* H-terminated diamond(100)-(2×1) with one H per dimer atom, etch step H(g) → H (on its neighbour C), with the surface's C-C parted (the first reaction of H• near the C-C back bond of (*C)2(*CH)CH), 1.01 nm² slab cell: r²SCAN+rVV10 ZPVE correction to the activation barrier from the adsorbed state 0.09 eV, zero-point energy correction to the transition-state energy, relative to the separated reactants 0.12 eV, change in zero-point energy on adsorption, before reaction 0.03 eV, zero-point vibrational energy correction to the reaction energy, separated reactants to product 0.31 eV
* Si(110), with one H on each top Si atom, etch step (*Si)(*SiH)2Si• + CF3I(g) → (*Si)(*SiH)2SiI + CF3(g) (the dangling bond taking I from CF3I), 1.25 nm² cell: r²SCAN+rVV10 (remark: the saddle may be that of another motion) change in zero-point energy from the adsorbed reactant to the transition state 0.00 eV, ZPE correction to the transition-state energy relative to the separated reactants 0.00 eV
* bare (110) facet of In0.5Ga0.5As, etch step *GaBr2 + Br2(g) → *GaBr2-Br + Br (on 1 As), where Br is shared with In (Br2 splitting its Br-Br bond; once the site has reacted with 2 Br2), 1.46 nm² slab cell: r²SCAN+rVV10 (remark: the alloy is an ordered stand-in; the reference surface relaxed to a lower form; the saddle covers only a later part of the step) zero-point energy correction to the activation barrier, measured from the initial state of the path -0.01 eV, zero-point energy correction to the transition-state energy, relative to the separated reactants 0.01 eV
* AlN(10-10), with one NH2 on each top Al and one H on each top N, etch step *Al + *NH2 + HCl(g) + H2O(g) → *Al-Cl + H2O(g) + NH3(g) (HCl turning NH2 into NH3, with H2O as the proton's relay), 0.93 nm² cell: r²SCAN+rVV10 (remark: the saddle covers only a later part of the step) zero-point correction to the activation barrier (from the start of the path) -0.03 eV, ZPE correction to the transition-state energy relative to the separated reactants 0.27 eV
* wurtzite-structure ZnO(0001) fluorinated with 5.6 bridging F/nm², etch step *ZnF2 + *O + HF(g) + HF(g) → *ZnF2-F + *O-H + HF(g), where F is shared with Zn and Zn (HF splitting its H-F bond over ZnF2 and O, with a second HF as the proton's relay), A_cell = 1.08 nm²: r²SCAN+rVV10 (remark: the polar slab has an unscreened field; the saddle covers only a later part of the step) change in zero-point energy from the adsorbed reactant to the transition state 0.04 eV, ZPE correction to the transition-state energy relative to the separated reactants 0.16 eV
* non-crystalline SiO2 with 4.1 surface OH per nm², reaction O-H* + O-AlBr2* → (O)2AlBr* + HBr (later ligand exchange; following O-H* + AlBr3 → O-AlBr2* + HBr; the grafted Al is bonded to one O and one OH of the surface), in-plane supercell area 1.45 nm²: r²SCAN+rVV10 (remark: one patch of a glass that a learned potential made) ΔZPE‡ -0.11 eV
* non-crystalline Si3N4 with surface concentrations [NH2] = 4.3 nm⁻² and [NH] = 4.3 nm⁻², etch step (*N)2(*NH)SiF + HF(g) + NH3(g) → (*N)2SiF2 + *NH2 + NH3(g) (HF breaking the Si-N back bond (to *NH), with NH3 as the proton's relay), Si center, neighbors before reaction F (1.61 Å), N (1.70 Å), N (1.78 Å) and N (1.82 Å), scission of the 1.70 Å bond, 1.16 nm² cell: r²SCAN+rVV10 (remark: one patch of a glass that a learned potential made; one site of one small amorphous model; other bonds change too; the saddle covers only a later part of the step; the saddle may be that of another motion; the surface is metastable, as it has a lower form) zero-point correction to the activation barrier (from the start of the path) -0.03 eV, ZPE correction to the transition-state energy relative to the separated reactants 0.17 eV
* amorphous-phase HfO2, θ(F) = 6.7 nm⁻², ligand transfer F* + GaCl3 → Cl* + GaFCl2, which hands Cl to a top Hf atom (originally bonded to 5 F and 1 O), 1.19 nm² slab cell: r²SCAN+rVV10 (remark: one patch of a glass that a learned potential made; the surface is metastable, as it has a lower form) ZPVE correction to the activation barrier from the adsorbed state 0.00 eV, zero-point energy correction to the transition-state energy, relative to the separated reactants 0.04 eV, change in zero-point energy on adsorption, before reaction 0.04 eV, ZPVE correction to ΔE_rxn (separated products relative to separated reactants) 0.00 eV
* zb-ZnS(110) at one H2S per top-layer Zn, with 1/3 of the H2S dissociated into SH and H, reaction S-H* + AlMe3 → S-AlMe2* + CH4 (first ligand exchange), in-plane supercell area 1.22 nm²: r²SCAN+rVV10 (remark: the reference surface relaxed to a lower form) difference in zero-point energy between the transition state and the adsorbed state -0.06 eV, zero-point energy correction to the transition-state energy relative to the separated reactants -0.04 eV, zero-point vibrational contribution to ΔE_ads in the pre-reaction state 0.02 eV, ZPE(separated products) − ZPE(separated reactants) 0.06 eV
* Ge(110) surface with each topmost Ge atom bonded to one H atom, etch step (*Ge)(*GeH)2Ge(OH) + H2O(g) + NH3(g) → (*Ge)(*GeH)Ge(OH)2 + *GeH2 + NH3(g) (H2O breaking the Ge-Ge chain bond, with NH3 as the proton's relay), A_cell = 1.36 nm²: r²SCAN+rVV10 change in zero-point energy from the adsorbed reactant to the transition state -0.14 eV, ZPE correction to the transition-state energy relative to the separated reactants 0.04 eV, ZPE correction to the coadsorption energy of both molecules before reaction 0.18 eV, ΔE_ZPE (separated reactants → separated products) 0.00 eV
* bare anatase TiO2(101), reaction SiH2Cl2 → SiH2Cl* + Cl* (dissociative adsorption), 1.16 nm² cell: r²SCAN+rVV10 (remark: other bonds change too) ZPE(TS) − ZPE(adsorbed reactants) -0.01 eV, zero-point energy correction to the transition-state energy relative to the separated reactants 0.01 eV, zero-point energy correction to ΔE_rxn (separated reactants → product) 0.03 eV
* otherwise bare Ge(111) (2×2) adatom surface, reaction Br* + H* → HBr(g) (recombinative desorption) at an adatom and the nearest rest atom (Ge-Br and Sn-H), in-plane supercell area 1.66 nm²: r²SCAN+rVV10 ΔZPE‡ -0.08 eV, ZPE(separated products) − ZPE(initial state) -0.04 eV
* otherwise clean Si0.5Ge0.5(001)-2×1, strained to the lattice of Si (−2.0%), reaction AsH* → As* + H* (decomposition of an adsorbed fragment; the group's H moves to a surface Si atom that is two bonds from its site) bridging the two atoms of one dimer (Si and Si), 2.36 nm² cell: r²SCAN+rVV10 (remark: one random arrangement of the alloy) ΔZPE‡ -0.07 eV, ZPE(final state) − ZPE(initial state) 0.02 eV
* CoCl2(10-14) with an extra CoCl2 formula unit, ligand transfer Cl* + H(Me2amd) → Me2amd* + HCl (Me2amd = N,N'-dimethylacetamidinate), which hands Me2amd to the added Co atom (originally bonded to 4 Cl), 1.49 nm² slab cell: r²SCAN+rVV10 ZPVE correction to the activation barrier from the adsorbed state -0.19 eV, zero-point energy correction to the transition-state energy, relative to the separated reactants -0.10 eV, change in zero-point energy on adsorption, before reaction 0.09 eV, ZPVE correction to ΔE_rxn (separated products relative to separated reactants) -0.12 eV
* fluorinated rutile SnO2(110) (9.3 F/nm²), ligand transfer F* + Sn(acac)2 → acac* + SnF(acac), which hands acac to a top Sn atom (originally bonded to 5 O and 1 F), 1.29 nm² slab cell: r²SCAN+rVV10 (remark: a structure isn't fully relaxed; crowded by its periodic images; its electronic state is in doubt; sensitive to the slab's thickness; the saddle may be that of another motion) ZPVE correction to the activation barrier from the adsorbed state -0.04 eV, zero-point energy correction to the transition-state energy, relative to the separated reactants -0.02 eV
* LaF3(0001) slab, ligand transfer F* + Zn(acac)2 → acac* + ZnF(acac), which hands acac to a top La atom (originally bonded to 9 F), 1.33 nm² slab cell: r²SCAN+rVV10 ZPVE correction to the activation barrier from the adsorbed state -0.01 eV, zero-point energy correction to the transition-state energy, relative to the separated reactants -0.01 eV, change in zero-point energy on adsorption, before reaction 0 eV, ZPVE correction to ΔE_rxn (separated products relative to separated reactants) -0.01 eV